Calculations on amorphous BO$_{0.6}$N$_{0.6}$/4H-SiC with dielectric-dependent PBE0 (remark: a learned potential made the glass) yield a calculated gate dielectric bandgap of 6.899 eV.
Calculations on a MoP(10$\bar{1}$1) [P$\bar{6}$m2]/ScF$_3$(110) [Pm$\bar{3}$m] junction with r²SCAN+rVV10 yield a minimum interfacial distance of 2.10 angstrom and an interface dipole barrier of -1.93 eV.
Calculations on La(111)/LaScO$_3$(100) with r²SCAN+rVV10 yield an equilibrium interfacial distance d$_0$ of 1.72 angstrom.
Calculations on GdSi on InAlAs2(110) with r2SCAN yield an interfacial energy γ of 0.06 J m⁻².
With r²SCAN+rVV10 with HSE06 band edges, we obtain for P63/mmc Os(0001) on P-3m1 Ge2As2Te5(0001) (remark: this method failed a lab check: a barrier's change between two metals on one substrate) an electron Schottky barrier of 0.05 eV and a hole Schottky barrier of 0.40 eV.
Calculations on TmTl(111) [Pm$\bar{3}$m]/Li$_2$S(111) [Fm$\bar{3}$m] with r²SCAN+rVV10 with HSE06 band edges (remark: this method failed a lab check: a barrier's change between two metals on one substrate; 4f levels left out) yield an electron Schottky barrier of 0.37 eV and a hole Schottky barrier of 3.96 eV.
With r²SCAN+rVV10 with HSE06 band edges, we obtain for Pm-3m FeCo(110) on Pnma Sb2S3(100) (remark: this method failed a lab check: a barrier's change between two metals on one substrate) an electron Schottky barrier of 0.80 eV and a hole Schottky barrier of 0.98 eV.
With r²SCAN+rVV10 with HSE06 band edges, we obtain for I23 Bi12GeO20(110) on P-4m2 AlInP2(112) [zincblende (110)] a valence band offset (Bi$_{12}$GeO$_{20}$ relative to AlInP$_2$) of -0.99 eV.
With r²SCAN+rVV10 with HSE06 band edges, we obtain for Aea2 Si2CN4(100) on Fm-3m Rb2TeCl6(100) a valence band offset (Si$_2$CN$_4$ relative to Rb$_2$TeCl$_6$) of 0.74 eV and a conduction band offset (Si$_2$CN$_4$ relative to Rb$_2$TeCl$_6$) of 3.43 eV.
Calculations on amorphous ZrO$_2$ covered by RuTa with r2SCAN (remark: a learned potential made the glass; this method failed a lab check: effective work function on HfO₂) yield an effective work function of the metal on the dielectric of 4.119 eV.
With r2SCAN, we obtain for an Y$_2$C contact to 4H-SiC(000$\bar{1}$) an interfacial energy γ of 0.84 J m⁻².
With r²SCAN+rVV10, we obtain for K(110)/SrF$_2$(110) (remark: this method failed a lab check: a work of adhesion's change between two substrates) a work of separation of 0.36 J m⁻², an adhesion energy W$_{ad}$ (capped at twice the metal's surface energy) of 0.26 J m⁻² and an equilibrium wetting angle θ$_{eq}$ of 0 degrees.